Computed values

Formula	Space group	Case	Functional	Remark	Result
intermetallic Ta5Al	C2/m, monoclinic	at p = 9 GPa	BEEF-vdW	-	density of states within about 0.2 eV of the Fermi energy 0.777 states/eV per atom
orthorhombic Cu2GeSe3	Imm2, orthorhombic	-	DFT-r2SCAN	-	density of states within about 0.2 eV of the Fermi energy 0.129 states/eV per atom
rocksalt ScN	Fm-3m, cubic	ε_biax = +1.5% in the (110) plane	DFT (LDA)	-	density of states within about 0.2 eV of the Fermi energy 0.032 states/eV per atom; strain energy 7.622 meV per atom; avg. in-plane stress (+ = tension) 7.432 GPa
intermetallic CaAg2Ga3	P6/mmm, hexagonal	-	DFT (LDA)	-	density of states within about 0.2 eV of the Fermi energy 0.285 states/eV per atom
zirconium iridium silicide ZrIrSi	P-62m, hexagonal	-	SG4	-	density of states within about 0.2 eV of the Fermi energy 0.500 states/eV per atom
VSiSe	P4/nmm, tetragonal	using the NbSiSe cell parameters	rev-vdW-DF2	-	density of states within about 0.2 eV of the Fermi energy 0.577 states/eV per atom
intermetallic MoWIr4Ga2	P4/mmm, tetragonal	-	TM	-	density of states within about 0.2 eV of the Fermi energy 0.366 states/eV per atom
3R-Nb2CS2	-	-	r2SCAN+D3(BJ)	-	density of states within about 0.2 eV of the Fermi energy 0.309 states/eV per atom
Zr4TaC4	I4/m	-	OFR2	-	density of states within about 0.2 eV of the Fermi energy 0.482 states/eV per atom
AgPbSeBr	P4/nmm, tetragonal	-	optB88-vdW	-	density of states within about 0.2 eV of the Fermi energy 0.184 states/eV per atom
Hf4GaGeB2	P-6m2, hexagonal	-	DFT-HSE06	-	density of states within about 0.2 eV of the Fermi energy 0.313 states/eV per atom
intermetallic V2Al	Cmcm, orthorhombic	-	DFT-r2SCAN	-	density of states within about 0.2 eV of the Fermi energy 0.812 states/eV per atom; modulus of rigidity (Hill average) 70.60 GPa; VRH-averaged elastic modulus E 185.6 GPa; ΔE (vs. I4/mmm phase) 27.35 meV per atom; Poisson's ratio from the Hill-averaged bulk and shear moduli 0.314; longitudinal sound velocity vl (polycrystalline) 7.110 km s⁻¹
1T-MoS2	-	at p = 2 GPa	v2-sregTM	-	density of states within about 0.2 eV of the Fermi energy 0.414 states/eV per atom; Fermi-surface average of vF 3.966 10⁵ m/s
Hf3NbCN3	Amm2	-	DFT-PBEsol	-	density of states within about 0.2 eV of the Fermi energy 0.299 states/eV per atom; modulus of rigidity (Hill average) 177.8 GPa; VRH-averaged elastic modulus E 441.0 GPa; transverse wave speed cT in a polycrystalline solid 3.781 km s⁻¹; Debye temperature (elastic) 554.8 K
intermetallic Au2Cu3NiGa2	Amm2, orthorhombic	using the Au2Cu3NiSn2 cell parameters	MS-PBEl	-	density of states within about 0.2 eV of the Fermi energy 0.426 states/eV per atom
intermetallic Y4Ir3Au	P4/mmm, tetragonal	at p = 1.5 GPa	rSCAN	doubtful	density of states within about 0.2 eV of the Fermi energy 0.390 states/eV per atom
hafnium molybdenum tungsten nitride HfMoWN3	Imm2, orthorhombic	-	DFT-HSE06	-	density of states within about 0.2 eV of the Fermi energy 0.380 states/eV per atom
ZrMoSi	I4/mmm	-	DFT-HSE06	-	density of states within about 0.2 eV of the Fermi energy 0.383 states/eV per atom
barium copper arsenide BaCu2As2	P4/nmm, tetragonal	using the BaCu2Sb2 cell parameters	DFT-PBEsol	doubtful	density of states within about 0.2 eV of the Fermi energy 0.423 states/eV per atom
intermetallic TiRh7	Fm-3m, cubic	ε_biax = +2% in the (110) plane	DFT-HSE06	doubtful: the k-mesh, or the interpolation on it, may be too coarse	density of states within about 0.2 eV of the Fermi energy 0.828 states/eV per atom
intermetallic IrCu5	R32, rhombohedral	ε_biax = -0.75% in the (10-10) plane	DFT-PBEsol	-	density of states within about 0.2 eV of the Fermi energy 0.477 states/eV per atom; strain energy 1.124 meV per atom; avg. in-plane stress (+ = tension) -2.047 GPa
PtCoGeSi	Pm, monoclinic	-	DFT-r2SCAN	-	density of states within about 0.2 eV of the Fermi energy 0.213 states/eV per atom
zirconium titanium tungsten nitride Zr2TiWN4	C2/m, monoclinic	ε_biax = -1% in the (100) plane	DFT-r2SCAN	-	density of states within about 0.2 eV of the Fermi energy 0.287 states/eV per atom; strain energy 3.461 meV per atom; avg. in-plane stress (+ = tension) -4.814 GPa
barium calcium manganese antimonide BaCaMn4Sb4	Pm, monoclinic	-	WC	-	density of states within about 0.2 eV of the Fermi energy 0.815 states/eV per atom; spin polarization near the Fermi level -17.57 %; highest spin magnetic moment among all atomic sites 2.676 Bohr magnetons